At the r2SCAN+rVV10//rev-vdW-DF2 level, SiHCl3 adsorbed on the CH3CH(CH3)O-precovered, Si-terminated C54-TiSi2(111) surface (4.4 CH3CH(CH3)O/nm²) (slab cell with a surface area of 1.36 nm²) (remark: the same calculation in rev-vdW-DF2 missed its lab check on clean surfaces; the surface itself rearranges; the layer rearranges into a lower form than its reference; the search may have missed a lower arrangement of the layer) shows a chemisorption or physisorption energy (negative if bound) of -0.30 eV.

At the HSE06-D3//r2SCAN+rVV10 level, ZrCp(NMe2)3 adsorbed on bare GaAs(110) (molecular adsorbate, areal density 0.74 nm⁻²) (remark: the same calculation in r2SCAN+rVV10 missed its lab check) shows an E_slab+ads − E_slab − E_ads,free of -1.81 eV.

At the optB88-vdW//rev-vdW-DF2 level, adsorbed AlI on IrAl(110) (mixed Al/Ir termination, Cl precoverage 7.8 nm⁻²) (slab cell with a surface area of 1.02 nm²) (remark: the same calculation in rev-vdW-DF2 missed its lab check on clean surfaces; the layer rearranges into a higher form than its reference, and a lower one may exist) shows a chemisorption or physisorption energy (negative if bound) of -3.15 eV and a ΔE_ads relative to the clean surface (positive = weaker adsorption) of 0.18 eV.

At the rev-vdW-DF2 level, Cl atom adsorbed on Ru(0001) at a Zn precoverage of 15.7 nm⁻² (slab cell with a surface area of 1.02 nm²) (remark: this method missed its lab check on clean surfaces) shows a chemisorption or physisorption energy (negative if bound) of -3.28 eV and a ΔE_ads relative to the clean surface (positive = weaker adsorption) of 0.75 eV.